Calculated properties

SrCuBiTe<sub>3</sub> (P2<sub>1</sub>/m) by PET-OMat-S (machine-learned potential) -> volume 33 Å³/atom
PbAt<sub>2</sub> (P6<sub>3</sub>mc), +1.2% [11-20] uniaxial strain by r2SCAN+SOC -> calculated band gap 0.6 eV
Pb<sub>4</sub>GeTe<sub>5</sub> (Immm) by DFT (r2SCAN) -> mean electron mass 0.13 m_e
MgBeGe<sub>2</sub>P<sub>4</sub> (I-4), (001)-plane biaxial strain: -2.4% by DFT (r2SCAN) -> energy relative to the unstrained cell 9.458 meV/atom, mean in-plane stress, positive in tension -3.307 GPa
LiTiNO (Pmmn) by SevenNet-l3i5 (machine-learned potential) -> volume 9 Å³/atom
MgHg<sub>3</sub>S<sub>2</sub>Se<sub>2</sub> (Fmm2) by DFT (LDA) -> energy of formation -0.5 eV/atom
TiV2Ru (F-43m), at 9 GPa by N12 -> volume 13 Å³/atom
antifluorite dimagnesium carbide, (001)-plane biaxial strain: +1.5% by DFT (PBEsol) (remark: doubtful) -> mean electronic relative permittivity 9.177, long-wavelength refractive index (mean over directions) 3.029
Sr<sub>2</sub>Ca<sub>4</sub>TeSe<sub>5</sub> (C2/m) by DFT (r2SCAN) -> volume 29 Å³/atom
AuPbCl<sub>3</sub> (Pm) by optB86b-vdW -> calculated band gap 2.9 eV
Cr<sub>2</sub>InB<sub>2</sub> (Cmmm) by mTASK -> density of states within about 0.4 eV of the Fermi level 0.664 states/eV per atom
Rb<sub>2</sub>Li<sub>2</sub>ThO<sub>4</sub> (C2/m), (010)-plane biaxial strain: +1.5% by DFT (r2SCAN) -> volume 17 Å³/atom
Al<sub>3</sub>InP<sub>2</sub>AsSb (P1) by DFT (PBEsol) -> bulk modulus 69 GPa
Sc<sub>3</sub>Ir<sub>2</sub>Cu (P4/mmm) by DFT (PBEsol) -> energy of formation -0.8 eV/atom
WCo<sub>2</sub>Ni (I4/mmm) by hybrid DFT (HSE06) -> lowest optical phonon at the zone centre (negative if imaginary) 159.3 cm⁻¹
GaAlNP (P-4m2) by hybrid DFT (HSE06) -> energy of formation -0.5 eV/atom